Computed values

Compound; Symmetry; Method; Remark; Result
BaTa2O6; Pbam; DFT-r2SCAN; -; harmonic mean of the directional hole effective masses 1.839 m0
tetragonal Li₂RbCsTe₂; P4mm; AM05; -; harmonic mean of the directional hole effective masses 0.742 m0
orthorhombic Au₄K₂Rb₄BrCl; Imm2; DFT-r2SCAN; -; "harmonic mean of the directional hole effective masses 0.312 m0; highest phonon frequency at q = 0 for the cell used in the calculation 128.1 cm-1; energy of mixing ΔE_mix (reference states: Rb₆Au₄BrCl and K₆Au₄BrCl, both in space group I4/mmm) 3.959 meV atom⁻¹"
Pb2Zn2Se3Te; Cm; DFT (LDA); -; harmonic mean of the directional hole effective masses 0.765 m0
orthorhombic HgCd₄Te₅; Imm2; DFT-r2SCAN; -; harmonic mean of the directional hole effective masses 0.188 m0
rhombohedral TlRb₂KCl₆; R3̄; r²SCAN+SOC; -; harmonic mean of the directional hole effective masses 2.528 m0
BaSrCa2Sn2; Pmn21; DFT-PBEsol; doubtful: the gap is so narrow that the bands may be inverted; harmonic mean of the directional hole effective masses 0.349 m0
KHf2N3; P-3m1; mBEEF; -; harmonic mean of the directional hole effective masses 0.465 m0